Calculated properties

Calculations on BaIrNiAs2 (space group I-4m2) with PBEsol yield a ΔH_f of -0.62 eV atom⁻¹.
Calculations on Ag2InBSe4 (space group I-4) with r2SCAN yield a ΔH_f of -0.33 eV atom⁻¹.
Calculations on TaIr5Al4 (space group P4/mmm) with BEEF-vdW yield a ΔH_f of -0.91 eV atom⁻¹.
Calculations on Sr2AuGa3 (space group P-6m2) with MS2 (remark: doubtful: it includes the strain energy of another functional's geometry) yield a ΔH_f of -0.55 eV atom⁻¹.
With HSE06, we obtain for CGe9Si2 (space group P3m1) (remark: doubtful: it includes the strain energy of another functional's geometry) a ΔH_f of 0.27 eV atom⁻¹.
Calculations on LiCa2AlO4 (space group I-42m) with r2SCAN+D3(BJ)-ATM (remark: doubtful: it includes the strain energy of another functional's geometry) yield a ΔH_f of -2.93 eV atom⁻¹.
With r2SCAN, we obtain for TaRhPt (space group P63/mmc) a ΔH_f of -0.62 eV atom⁻¹.
With HSE06, we obtain for FeRu2Al (space group R-3m) a ΔH_f of -0.52 eV atom⁻¹.
With r2SCAN+SOC, we obtain for Sr2Au (space group I4/mmm) a ΔH_f of -0.55 eV atom⁻¹.
Calculations on NbTi2RuN4 (space group P3m1) with PET-MAD-S 1.6 (machine-learned potential) yield a ΔH_f of -1.12 eV atom⁻¹.
Calculations on HfNbN2 (space group P-3m1) with LAK yield a ΔH_f of -1.44 eV atom⁻¹.
With PBEsol, we obtain for NbSi (space group Cmcm) a ΔH_f of -0.65 eV atom⁻¹.